1. unsupported 8-cation-layer (011) slab cleaved from ferroelectric o-Hf₀.₅Zr₀.₅O₂ (Pca21), polar axis: c, ordering: alternate Hf and Zr planes, adsorbate loading per face: 3 HCl per 37 Å²: r2SCAN+rVV10 (remark: not checked against measurements; it may have no barrier to the lower form; only metastable) effective coordination number (ECoN) of cation layer 1 from the positive polar face 6.0, effective coordination number (ECoN) of cation layer 2 from the positive polar face 6.9, effective coordination number (ECoN) of cation layer 3 from the positive polar face 6.4, effective coordination number (ECoN) of cation layer 4 from the positive polar face 6.5, effective coordination number (ECoN) of cation layer 5 from the positive polar face 6.4, effective coordination number (ECoN) of cation layer 6 from the positive polar face 6.5